First-principles data

Q: What does HSE give for a silicon dangling bond back-bonded to three silicon atoms near the interface of SiO2 with Si(001) (model #3) (0.8 Å into the Si from interface 2, total charge 0, reaction: Si• + HCl → Si-Cl + H) (remark: one path at one site in one model; the released atom ends up bonded, not free; may include a change elsewhere in the stack; not checked against measurements)?
A: The energy of the transition state relative to the neutral dangling bond alone and HCl in the gas is 1.61 eV and the energy of the final state relative to the neutral dangling bond alone and HCl in the gas is 0.50 eV.